AgZn2InS4 (Pmn21) / r2SCAN / cell volume per atom 21.9 Å3/atom